Simulation summary

Ti3Mo2WGe2Si (space group Amm2); WC (remark: doubtful: it includes the strain energy of another functional's geometry); mixing energy relative to Ti3Mo3Ge2Si and Ti3W3Ge2Si in the P-62m structure: -1.175 meV per atom